Simulation summary

SnSi3CGe3 [R3m], Si_C^{0}, pure-element reservoirs, 32-atom supercell; PBEsol (remark: doubtful: it includes the strain energy of another functional's geometry); defect formation enthalpy ΔHf: -1.02 eV
SiGe5N8 [R-3m]; r²SCAN; V/N: 9.7 Å³/atom